With r²SCAN, we obtain for an In atom (bonded to 5 O; 3.64 Å from the defect) at an O vacancy holding two H (charge +2; as one H on metal and a hydroxyl; the missing O was bonded to 2 In and 2 Ga; nearest metals Ga at 1.8 Å, In at 2.4 Å, Ga at 2.4 Å, In at 2.4 Å and Ga at 3.4 Å) in amorphous InGaO_x (In/Ga = 3/1) (remark: such values missed their lab check, which had only other elements; a learned potential made the glass) a ¹¹⁵In C_Q of 158 MHz and an electric field gradient asymmetry parameter of 0.79. Calculations on an O atom (bonded to 2 In and 1 Zn; 2.77 Å from the defect) at interstitial H (charge -1; as H on metal; nearest metals Zn at 2.0 Å, In at 2.0 Å, Zn at 2.0 Å, Zn at 2.3 Å and Zn at 3.1 Å) in amorphous In-Zn oxide (In:Zn = 2:1) with LAK on r²SCAN geometries (remark: such values missed their lab check; a learned potential made the glass; it may ionize in a larger cell; usually not the lowest form at this charge) yield a ¹⁷O C_Q of 4.08 MHz. Calculations on a freestanding Hf0.5Zr0.5O2 membrane with (001) faces and 6 cation layers, derived from the polar oIII polymorph (Pca2_1) (polar axis c, Hf and Zr in alternate planes, with 1 H2O taken up on each face and 1 × (H⁺ taken off on the positive face and H⁺ added on the negative face) per 26 Å² cell) with one-shot HSE06 on r²SCAN+rVV10 orbitals and geometries (remark: not checked against measurements; rough, as the bare film leaves this phase) yield a total adsorption energy E_ads of H2O per cell, referenced to the clean film (negative = exothermic) of -2.017 eV. With GGA-PBEsol, we obtain for Sn diffusing along the Ir(111)/TiN(111) CSL interface (Ti termination) (matched at 16:13 surface cells, rotated by 13.9°, TiN strained by 0.8% and 0.8%) (remark: the same calculation in r2SCAN missed its lab check; an idealized interface) a ΔE_sub of Sn relative to the most stable Sn state there of 0.00 eV.